First-principles data

ZrSi2C3 (I-4m2) by GGA-PBEsol (remark: doubtful: the cell is unstable against strain in DFT) → elastic constant C11 370.7 GPa, elastic constant C12 48.35 GPa, elastic constant C13 130.7 GPa, elastic constant C33 307.7 GPa, elastic constant C44 -16.45 GPa
Pb4SSe2Te (R3m) by GFN1-xTB (tight binding) → elastic constant C11 146.2 GPa, elastic constant C12 53.24 GPa, elastic constant C13 72.37 GPa, elastic constant C33 83.86 GPa, elastic constant C44 7.34 GPa
Mg2PI (R3m) by PET-OMAD-S (machine-learned potential) (remark: doubtful: the cell is unstable against strain in DFT) → elastic constant C11 88.80 GPa, elastic constant C12 27.22 GPa, elastic constant C13 8.25 GPa, elastic constant C33 70.03 GPa, elastic constant C44 -64.93 GPa
PtAgCu2 (Fm-3m) by MACE-MPA-0 (machine-learned potential) → elastic constant C11 137.6 GPa, elastic constant C12 137.7 GPa, elastic constant C44 86.90 GPa
AlPdGa (P-6m2) by GGA-PBEsol (remark: doubtful: the cell is unstable against strain in DFT) → elastic constant C11 145.5 GPa, elastic constant C12 171.8 GPa, elastic constant C13 71.47 GPa, elastic constant C33 181.6 GPa, elastic constant C44 -7.14 GPa
SrFeN (P4/nmm) by MACE-MPA-0 (machine-learned potential) (remark: doubtful: it relaxed to a cell whose proportions differ from the given one's by over 8%) → elastic constant C11 118.4 GPa, elastic constant C12 63.45 GPa, elastic constant C13 30.30 GPa, elastic constant C33 126.4 GPa, elastic constant C44 -508.4 GPa
potassium hexafluorobismuthate (KBiF6) (P312) by r2SCAN meta-GGA (remark: doubtful: it relaxed to a cell whose proportions differ from the given one's by over 8%) → elastic constant C11 10.88 GPa, elastic constant C12 6.81 GPa, elastic constant C13 13.30 GPa, elastic constant C33 30.33 GPa, elastic constant C44 14.16 GPa
Hf2Au3Li (P4mm) by MACE-MPA-0 (machine-learned potential) → elastic constant C11 121.9 GPa, elastic constant C12 123.0 GPa, elastic constant C13 102.8 GPa, elastic constant C33 203.7 GPa, elastic constant C44 38.11 GPa